Calculated properties

Task: estimate the GLLB-SC result for SbH4Br (P4/nmm).
Answer: mean electron mass 0.64 electron masses

Q: What does r²SCAN give for AlNbO4 (Cmcm) (remark: doubtful: two programs disagree under PBEsol)?
A: The mean electron mass is 2.06 electron masses.

Q: What does optB88-vdW give for 1T-HfSe2 (+3% uniaxial strain along [0001])?
A: The mean electron mass is 0.46 electron masses.

Q: What does GGA-PBEsol give for LuSiNO2 (Imma)?
A: The mean electron mass is 0.53 electron masses.